Calculated properties

A two-dimensional (2D) nanosheet of Al2B4N5P (R3, #146) (N = 2 layers) was studied in PBEsol+D3, where its calculated band gap equals 1.1 eV.

KAg3Te2(110) (C2/m, #12) (film thickness 8.6 Å) was studied in PBEsol, where its ionization potential (IP) equals 4.0 eV.

Within r²SCAN+SOC, Fe4ZnGa(110) (C2/m, #12) (film thickness 7.0 Å) is found to have a magnetic moment of 1.7 μ_B/atom.

Within WC, P substituting for O (site 2 of 3) in BaV2O6 (C2/m) (1 in 36) is found to have a total spin magnetic moment of the cell of 1 μ_B and a largest single-site spin moment (m_max) of 0.787 μ_B.